According to PBE0-D3(BJ)/SMD//B3LYP-D4, Ge–Si oxidation by HO2⁻(aq) in SiGe modeled as the Ge(SiH3)(OH)2-SiH3 cluster (1 further explicit water, etchant at 1 mol/L, an alternative to the lowest path found, multistep oxidation) (remark: this method missed its lab check; with so few waters the barrier may be far off; ωB97M-V's barriers for Ge and SiGe are far above those from measured etch rates) has a ΔG‡(25 °C, largest rise from reactants or any earlier minimum) of 24.0 kJ/mol. At the PBEsol ΔSCF on HSE06 geometries level, an O atom (bonded to 1 P at 1.61 Å and 1 Si at 1.63 Å with an angle of 153°; bonded to the added P; 1.8 Å into the amorphous SiO2 from the interface) at a Si dangling bond (backed by two O and one Si) with P in place of the Si (charge 0; 1.5 Å into the amorphous SiO2 from the interface) in a stack of SiO2 on (110)-oriented Si (remark: atoms' shifts narrowly missed their lab check; one small model of the interface) shows an O 1s core-level shift relative to the same atom in the defect-free structure of 0.14 eV, an initial-state contribution to the O 1s core-level shift relative to the same atom without the defect of 0.50 eV and a screening part of the defect-induced O 1s core-level shift (same atom, with vs. without the defect) of -0.36 eV.